First-principles data

AlCl₃ (aluminium chloride) (R-3), neutral V_Cl defect, 32-atom simulation cell, Al-rich chemical potentials / r²SCAN+D3(BJ) / defect formation energy 1.9 eV
Al$_3$Ni$_4$Hf (P4/mmm), neutral Al-on-Hf antisite defect, 32-atom supercell, referenced to the pure elements / AM05 (remark: doubtful: it includes the strain energy of another functional's geometry) / defect formation energy 0.0 eV